Within r2SCAN ΔSCF on r2SCAN+rVV10 geometries, a surface O atom (bonded to 2 Zr, and to Hf of the adsorbate; 0.7 Å below the adsorbate-free surface's top heavy atom) beside the adsorbed product of the step O-Hf(C5H5)(NMe2)2* + H2O → O-Hf(C5H5)(NMe2)(OH)* + HNMe2 (earlier: HfCp(NMe2)3 binds at O-H and loses NMe2 as HNMe2) on hydroxylated (001) surface of monoclinic ZrO2 with 7.5 bridging OH groups per nm² (coverage 0.93 per nm²) (remark: its lab check passed, but had no case like this; the product may have lower forms) is found to have an O 1s BE (vs. E_vac of the adsorbate-free surface, one-point calibration to experiment) of 534.62 eV, an O 1s relative binding energy (substrate line set to zero) of -0.40 eV, an O 1s BE shift from the substrate line (initial-state part only) of -0.47 eV and a screening component of the substrate-referenced oxygen 1s binding-energy shift of 0.07 eV.
Within hybrid DFT (HSE06), the gallium–zinc complex (Ga_{Al}–Zn_{Al}) in aluminium nitride (charge 0, spin 1/2, about Cs symmetry, nucleus: N with 4 Al at 1.89 to 1.90 Å, 2.92 Å from the atom with the most spin, mean of 2 alike) is found to have an atomic p spin population ρp (PAW sphere) of 0.033 electrons.
Within hybrid DFT (HSE06), the aluminum–tantalum complex (Al_{Hf}–Ta_{Hf}) in ferroelectric orthorhombic hafnium(IV) oxide (charge +1, spin 1/2, about C1 symmetry, nucleus: Hf with 7 O at 2.04 to 2.26 Å, 3.68 Å from the atom with the most spin) (remark: the electron may be partly the host's own; the isotropic part lacks core polarization) is found to have an isotropic hyperfine coupling constant of ¹⁷⁷Hf of -5.41 MHz and a dipolar ¹⁷⁷Hf hyperfine coupling constant T (A∥ = a_iso + 2T) of 0.17 MHz.
Within HSE06-D3(BJ)//r2SCAN+rVV10, the etch step (*NH)3SiF + HF(g) + HF(g) → (*NH)2SiF2 + *NH2 + HF(g) (HF breaking the Si-N back bond, with a second HF as the proton's relay; NH in place of three of the site's O neighbours) on hydroxylated low-cristobalite SiO2(101) with 4.9 non-geminal silanols per nm² (1.63 nm² cell) (remark: r2SCAN+rVV10 missed its lab check on barriers; a higher saddle may lie on the way; the saddle covers only a later part of the step; the saddle covers only part of the step) is found to have a reverse barrier from the adsorbed products of 0.32 eV.
the reaction of H3O⁺(aq) with the Ga2O3 model cluster Ga(OH)2(H2O)-OGa(OH)2(H2O) that hydrolyzes the Ga–O bond (3 further explicit waters, etchant at 1 mol/L, hydrolysis) was studied in LC-ωPBE-D3(BJ)/SMD//B3LYP-D4 (remark: this method missed its lab check; includes the metal's uptake of water; the metal may hold too few waters; forms with a further bridge, which can be much lower, were left out), where its Gibbs energy change ΔG for forming the prereaction complex from the separated reactants at 25 °C equals -11.5 kJ/mol, its ΔG‡ (Ga–O cleavage, 25 °C, vs. separated reactants) equals 24.5 kJ/mol and its Gibbs free energy of the product complex relative to the separated reactants at 25 °C equals -0.5 kJ/mol.
Within HSE06 on r2SCAN geometries, a Ga atom (bonded to 4 O; 2.39 Å from the defect) at interstitial H (charge +1; as a hydroxyl; nearest metals Ga at 2.4 Å, Zn at 2.6 Å, Ga at 2.6 Å, Zn at 3.1 Å and Ga at 3.1 Å) in amorphous Ga-Zn oxide (Ga:Zn = 5:1) (remark: such values missed their lab check; a learned potential made the glass; includes a lasting rearrangement of the glass) is found to have a ⁷¹Ga quadrupolar coupling constant C_Q of 28.5 MHz.
EtOH adsorbed on a free monolayer of MoSe2 (coverage 0.66 per nm², intact) was studied in RPBE-D3//r2SCAN+rVV10 (remark: not checked against measurements), where its Ead (negative values indicate attraction to the surface) equals -0.30 eV.
the aqueous reaction NH2OH + H14Si9 (SMILES [SiH2]1[SiH]2[SiH2][SiH]3[SiH2][SiH]1[SiH2][SiH]3[SiH2]2) → H15NOSi9 (SMILES NO[Si]12[SiH2][SiH]3[SiH2][SiH]([SiH2][SiH]1[SiH2]3)[SiH2]2) + H2 (undissociated molecules at 1 mol/L in pure water, no explicit solvent) was studied in ωB97M-V/C-PCM//B3LYP-D4 (remark: checked against only a few measurements), where its ΔG of reaction (25 °C) equals -35.3 kJ/mol.
Within optB86b-vdW on r2SCAN geometries, Ag on Nb's site in NbAl3 [I4/mmm] (rich limits set by the pure elements or spontaneous vacancies, ignoring other compounds) (remark: not checked against measurements) is found to have a defect formation energy of dissolved Ag, Nb-rich chemical potentials, bulk Ag reference of 2.38 eV and a defect formation energy of dissolved Ag, Al-rich chemical potentials, bulk Ag reference of 0.70 eV.
Within ωB97M-V on a saddle from the learned potential OrbMol-v2, the gas-phase oxidative addition RuCl4 + N2H4 → Ru(NH2)2Cl4 (remark: not checked against measurements; DFT didn't confirm this saddle; a ground state's spin is unsure) is found to have a TS electronic energy relative to the isolated reactants (singlet surface, step 2 of 2) of 133.6 kJ/mol.
The boron–phosphorus complex (B_{Si}–P_{Si}) in zircon-type hafnium(IV) silicate (charge -1, spin 1/2, about C1 symmetry, nucleus: B with 4 O at 1.50 to 1.51 Å, part of the defect, 3.79 Å from the atom with the most spin) was studied in hybrid DFT (HSE06) (remark: this charge is never the stable one; in a test radical the isotropic part was over 25% off the all-electron value), where its smallest-magnitude principal value of the ¹¹B hyperfine tensor equals -0.32 MHz, its intermediate-magnitude principal value of the ¹¹B hyperfine tensor equals -0.39 MHz, its largest-magnitude principal value of the ¹¹B hyperfine tensor equals 0.54 MHz and its core-polarization correction to the ¹¹B Fermi-contact hyperfine coupling equals 0.00 MHz.
Within BEEF-vdW on rescaled rev-vdW-DF2 geometries, a layer of atomic N on the Si/Ti-terminated Ti5Si3(0001) surface (10.4 N atoms/nm²) (remark: the same calculation in rev-vdW-DF2 missed its lab check on pure metals; metastable, as a structure with one of the layer's atoms under the surface lies lower) is found to have a reaction energy per N atom for NH3(g) → N* + 3/2 H2(g), negative if exothermic of -0.15 eV.
Within harmonic transition-state theory on rev-vdW-DF2, the carbon-depositing step CCHCHCHCCHCHC* → CHCHCCHCHCHC* + C* on the (111) face of platinum (remark: this method missed its lab check on barriers) is found to have a lg(k_fwd/s⁻¹) at 200 °C of -1.6, a lg(k_fwd/s⁻¹) at 300 °C of 0.9, a lg(k_fwd/s⁻¹) at 400 °C of 2.6 and a log10 of the reverse reaction rate per site in s⁻¹ at unit coverages and 300 °C of 0.1.
The etch reaction CaF2(s) + 2 H2(g) → CaH2(g) + 2 HF(g) of bulk crystalline CaF2 [Fm-3m] was studied in HSE06-D3(BJ)//r2SCAN+rVV10 (remark: only r2SCAN+rVV10 has a lab check's verdict), where its ΔE_overall per atom removed equals 8.88 eV.
Within rev-vdW-DF2//r2SCAN+rVV10, a neutral B atom on In's site in unpassivated clean InP(110) surface (1.47 nm² cell) (remark: r2SCAN+rVV10 missed its lab check) is found to have a segregation energy from the sixth atomic layer to the top atomic layer, negative if favourable of -0.37 eV, a subsurface segregation energy from layer 6 to layer 2, negative if favored of -0.29 eV, a segregation energy from the sixth atomic layer to the third atomic layer, negative if favourable of -0.11 eV and an energy of the atom in the fourth layer relative to the sixth layer of -0.05 eV.
Within r2SCAN+rVV10, the reaction Cl(g) → Cl(surface) on bare Pd(111) following chlorine adsorption, 15.3 × 10¹⁴ cm⁻² Cl added (0.79 nm² cell) (remark: this method missed its lab check; a rebuilt layer, which a real surface needn't reach; its electronic state is in doubt; r2SCAN+rVV10's magnetism here may be an artefact) is found to have a coverage-averaged reaction energy, 0 → this coverage of -2.59 eV.
NH adsorbed on Rh(100) (1.16 nm² cell) was studied in rev-vdW-DF2, where its surface work function at 0.9 adsorbates/nm² equals 5.14 eV, its adsorbate Bader charge, averaged over the adlayer, at 0.9 adsorbates/nm² equals -0.57 e, its surface work function at 3.4 adsorbates/nm² equals 4.47 eV, its adsorbate Bader charge, averaged over the adlayer, at 3.4 adsorbates/nm² equals -0.59 e, its surface work function at 5.2 adsorbates/nm² equals 3.98 eV and its adsorbate Bader charge, averaged over the adlayer, at 5.2 adsorbates/nm² equals -0.59 e.
Within r2SCAN+rVV10, the reaction Si-O + NH3 → Si-NH2 + H-O of one molecule with one Si-O bond in Hf2Si2O5N2 in the amorphous state (at one 1.6 Å bond picked as typical, with the attacked Si bonded to 2 O and 2 N, and the leaving O to 1 Si and 2 Hf at angles of 94° and 154° to the bond, in the product) (remark: a learned potential made the glass; other bonds change too) is found to have a Si–O distance (attacked atom to leaving atom) of 3.72 angstrom, a Si(attacked)–N(molecule) distance of 1.74 angstrom, a N(molecule)–H(transferred) distance of 3.30 angstrom and a distance between the leaving-group oxygen and the transferring hydrogen of 1.00 angstrom.
Within ωB97M-V/SMD//B3LYP-D4 with 12 explicit outer waters, aqueous [VF(OH)3(H2O)2]⁻ (octahedral, triplet) is found to have a total intrinsic atomic orbital (IAO) charge on the outer waters of -0.28 e.
Within DFT (r2SCAN), tetragonal tantalum trialuminide (101) [I4/mmm] (D022 structure, 17.5 Å slab, relaxed in the 1×1 cell, cut between atomic planes 0.87 Å apart, with Al outermost on both sides) (remark: r2SCAN probably overstates the clean faces' magnetism) is found to have a vacuum work function (the lower of its 2 distinct values) of 3.84 eV and a vacuum work function (the higher of its 2 distinct values) of 4.52 eV.
interstitial H in amorphous In-Mg oxide (In:Mg = 5:1) (145-atom sample no. 6) was studied in HSE06 (relaxed in HSE06) (remark: a learned potential made the glass; not checked against measurements; the RPA puts such levels lower in energy), where its (+1/-1) CTL below the CBM (minimum-energy site for each charge, hydridic H only at -1) equals -1.43 eV.
Within LAK on r2SCAN geometries, an O atom (bonded to 1 In and 2 Ga; 3.74 Å from the defect) at interstitial H (charge -1; as H on metal; nearest metals Ga at 1.7 Å, In at 1.9 Å, In at 2.4 Å, Ga at 2.9 Å and Ga at 3.4 Å) in amorphous In-Ga-O with In:Ga = 1:2 (remark: such values missed their lab check; a learned potential made the glass; usually not the lowest form at this charge) is found to have a ¹⁷O QCC (C_Q) of -4.55 MHz.
An O atom (bonded to 3 Ga at 1.81 to 1.91 Å) in amorphous In-Ga-O with In:Ga = 1:5 (defect-free, quenched sample 5) was studied in LAK on r2SCAN geometries (remark: such values missed their lab check; a learned potential made the glass), where its ¹⁷O QCC (C_Q) equals 5.31 MHz.
Within DFT (r2SCAN), an O atom (bonded to 3 In; 2.95 Å from the defect) at interstitial H (charge -1; as H on metal; nearest metals Zn at 1.7 Å, In at 1.8 Å, In at 2.6 Å, In at 3.3 Å and Ga at 3.7 Å) in amorphous phase of In-Ga-Zn-O with 3:2:1 cation stoichiometry (remark: such values missed their lab check; a learned potential made the glass; usually not the lowest form at this charge) is found to have a ¹⁷O QCC (C_Q) of 4.32 MHz and an asymmetry parameter of the nuclear quadrupole interaction of 0.08.
Within PBE0-D3(BJ)/SMD//B3LYP-D4, the aqueous cleavage of the Si-Si bond of SiF3-SiH3 (a cluster model of silicon) by water (helped by H3PO4) (3 further explicit waters, etchant at 1 mol/L, associative path) (remark: this method missed its lab check) is found to have a largest free energy barrier at 25 °C measured from the reactants or any preceding minimum of 114.8 kJ/mol and a decadic logarithm of the Eyring–Polanyi rate per bond in s⁻¹ at 25 °C with etchant at 1 mol dm⁻³ of -7.3.
Within DFT (r2SCAN), the beryllium–nitrogen complex (Be_{B}–N_{B}) in hexagonal boron nitride (at the measured lattice, charge +1, Cs symmetry, atom: the defect's Be, with 3 N as neighbours) is found to have an on-site IFC along the stiffest principal axis (rest of the lattice fixed) of 41.4 eV/Å², an intermediate principal value of the onsite force-constant tensor Φii (all other atoms clamped) of 29.5 eV/Å² and a self-force constant along the softest principal axis with the rest of the lattice frozen of 4.03 eV/Å².
Within rev-vdW-DF2, an ordered monolayer of the thiol C8H18S (R-SH → RS* + ½ H2, R = octyl) on bare Nb(110) (5.21 molecules per nm², 2 per cell) (remark: this kind of calculation missed its lab check) is found to have a SAM thickness (uncoated surface's top atom to molecules' top atom, H atoms excluded) of 11.1 angstrom.
the formation of [SiO2(C9H6NO)(OH)]²⁻ from [SiO2(OH)2]²⁻ and C9H7NO in aqueous solution with release of H2O (ligand, in any protonation state: 8-hydroxyquinolinate) was studied in PBE0-D3(BJ)/SMD//B3LYP-D4 with 12 explicit outer waters (remark: not checked against measurements, and ωB97M-V/SMD's mean absolute error on binding constants is 2.5 log units), where its log10 equilibrium constant (25 °C) equals 1.2.
An O atom (bonded to 1 H at 1.00 Å, 1 Ga at 1.86 Å and 2 Zn at 2.13 to 2.28 Å; bonded to the added H; 6.8 Å into the amorphous InGaZnO4 from the interface) at W on Ga's site with added H (charge +4; 6.8 Å into the amorphous InGaZnO4 from the interface) in a stack of amorphous SiO2/amorphous InGaZnO4 heterostructure was studied in HSE06 ΔSCF (remark: atoms' shifts narrowly missed their lab check; one small model of the interface; includes a wider rearrangement of the stack; an unsure alignment), where its XPS binding-energy shift of O 1s from the same atom's defect-free value equals 2.61 eV.
gaseous BMe(dmp) (name: (3-dimethylaminopropyl)(methyl)boron) was studied in ωB97M-V//ωB97X-D3(BJ) (remark: not checked against measurements), where its adiabatic IE equals 3.99 eV.
Within hybrid DFT (HSE06), an added C atom (bonded to 1 O at 1.13 Å and 1 C at 1.34 Å with an angle of 174°; 1.1 Å into the amorphous SiO2 from the interface) at interstitial C (charge +1; spin moment 1 μB; 1.1 Å into the amorphous SiO2 from the interface) in a stack of SiO2 on 4H-SiC(1-100) (remark: one small model of the interface; includes a wider rearrangement of the stack; atoms move off their sites) is found to have a C IAO charge (ground state) of 0.56 e.
Within PBE0-D3(BJ) on r2SCAN+rVV10 geometries, the reaction Ta-O + CH3OH → Ta-OCH3 + H-O of one molecule with one Ta-O bond in Ta2O5 in the amorphous state (at one 2.11 Å bond picked as typical, with the attacked Ta bonded to 6 O, and the leaving O to 3 Ta at angles of 104° and 127° to the bond) (remark: the same calculation in r2SCAN+rVV10 missed its lab check on reaction energies; a learned potential made the glass; other bonds change too; the search is unsure in glasses with a metal; the attacked bond doesn't fully break; includes a lasting rearrangement of the glass) is found to have a reaction energy ΔE referenced to the isolated molecule and the bare glass, negative if favorable of 1.66 eV.